Ag; EAM (force field); Hill-averaged shear modulus GH 29.89 GPa; Hill Young's modulus EH 81.84 GPa; elastic stiffness c11 124.8 GPa; elastic stiffness c12 93.85 GPa; elastic stiffness c44 46.31 GPa; Poisson's ratio (Voigt–Reuss–Hill average) 0.369 [experiment: shear modulus = 29 GPa (polycrystal, cast block, average over directions, torsion), Young's modulus = 75.8 GPa (fcc, average), C11 = 124 GPa (fcc, 298 K), C12 = 93.67 GPa (fcc, single crystal, 300 K), C44 = 43.7 GPa (single crystal, 293 K, isothermal), Poisson's ratio = 0.367 (fcc)]
CuAl (space group Pm-3m); BLYP; DOS within ~0.2 eV of EF 0.305 states/eV per atom; average vF 9.073 10⁵ m/s
Pt2Ga (space group P-62m); r²SCAN; crystal density 17.06 g/cc; avg. NN distance rNN 2.629 Å; unit-cell parameter a 7.341 Å; lattice constant c 2.878 Å; average distance from the Pt site to the atoms in its nearest-neighbour shell 2.801 Å
TiNbS4 (space group R-3m); GGA-PBE; DOS within ~0.2 eV of EF 0.595 states/eV per atom